When IrPt (space group I41/amd) is calculated with HSE06 hybrid DFT, the volume per atom is 15 Å3/atom. When pyrite-type GeN2 (biaxial ε_∥ = -1%, (001) plane) is calculated with PET-OMAD-S (machine-learned potential), the volume per atom is 8 Å3/atom. When Mg3Hg3Se4Te2 (space group P3m1) is calculated with SG4, the volume per atom is 30 Å3/atom. When NaCdI3 (space group R-3) (biaxial ε_∥ = -1%, (0001) plane) is calculated with HSE06 hybrid DFT, the volume per atom is 37 Å3/atom. We ran DFT (PBEsol) on CuGa2PSe2 (space group I-4m2) and found that its volume per atom is 21 Å3/atom. When IrNi (space group Pm-3m) is calculated with PET-OMat-S (machine-learned potential), the volume per atom is 13 Å3/atom. We ran HSEsol on CaPtAl2 (space group Cmcm) and found that its volume per atom is 20 Å3/atom. We ran MACE-MPA-0 (machine-learned potential) on RuCoIr6 (space group P4/mmm) (under 2.5 GPa pressure) and found that its volume per atom is 14 Å3/atom.